Q: What does DFT-PBEsol give for Ti5Nb2N7 (C2/m) (C2/m order with 33% unlike pairs) (remark: doubtful: it includes the strain energy of another functional's geometry)?
A: The heat of formation is -1.74 eV per atom.

Q: What does DFT-r2SCAN give for a 2D sheet of SSe$_{3}$Zr$_{2}$ (keeping the Mo$_{2}$SSe$_{3}$ lattice)?
A: The average distance from each atom to its closest neighbor is 2.520 Å, the thickness excluding van der Waals radii is 3.625 Å and the mean bond length between the Zr site and its 6 nearest neighbours is 2.599 Å.

Q: What does PET-OMat-S (machine-learned potential) give for MnRb$_{2}$Se$_{2}$ (Ibam, orthorhombic) (applied [010]–[100] shear of +1.8%)?
A: The E$_{strain}$ is 0.274 meV per atom and the shear stress σ$_{s}$ is 0.138 GPa.

Q: What does SCAN give for MgTe$_{2}$Zn (P3m1, trigonal) (remark: doubtful: it includes the strain energy of another functional's geometry)?
A: The heat of formation is -0.71 eV per atom.